Computed values

tetragonal NaCuC₂(110) surface (P4/mmm), d_slab = 13.1 Å
functional: HISS
calculated energy gap: 2.8 eV

tetragonal MgAg₂GeS₄(100) surface (I4̄), d_slab = 14.1 Å
functional: HSE
calculated energy gap: 2.2 eV

orthorhombic ScIrAl₂ (Cmcm)
functional: r²SCAN
calculated energy gap: 0.0 eV

rhombohedral LaRh₂NiGa₄(101̄0) surface (R3̄m), d_slab = 6.0 Å
functional: HSE
calculated energy gap: 0.0 eV

tetragonal SrCoRuGe₂(100) surface (I4̄m2), d_slab = 4.1 Å
functional: GGA-PBEsol
calculated energy gap: 0.0 eV

ZrCuSn (Pnma)
functional: HSE
calculated energy gap: 0.0 eV

tetragonal TiVC(110) surface (I4̄2d), d_slab = 9.7 Å
functional: GGA-PBEsol
calculated energy gap: 0.0 eV

rhombohedral TaW₂B₆ (R3̄m)
functional: HSE
calculated energy gap: 0.0 eV